First-principles data

A surface In atom (bonded to 4 O, and to 2 F of the adsorbate; 1.3 Å below the adsorbate-free surface's top heavy atom) beside intact adsorbed MoF6 on a-InGaZnO4 (6.9 OH/nm²) (coverage 0.86 per nm²) was studied in r2SCAN on r2SCAN+rVV10 geometries (remark: one small patch, and a learned potential made the glass; the surface is metastable, as it has a lower form; at best metastable, as a reacted form is lower; a bond of the surface opens), where its In Bader charge (ground state) equals 2.02 e and its Bader charge on core-ionised In, counting the hole's positive charge equals 2.48 e.
Within r2SCAN, a Ga_In-N_O pair in bixbyite indium(III) oxide [Ia-3, no. 206] (charge -1, on the In site with 6 O at 2.18 Å) is found to have a Bader effective charge of an individual In atom at a distance of 3.4 Å from the defect center of 1.93 e, an average Bader charge of 2 O atoms 3.4 Å from the defect center of -1.29 e, a Bader effective charge of an individual O atom at a distance of 3.5 Å from the defect center of -1.29 e, a Bader effective charge of an individual In atom at a distance of 3.5 Å from the defect center of 1.93 e and a Bader effective charge of an individual O atom at a distance of 3.7 Å from the defect center of -1.30 e.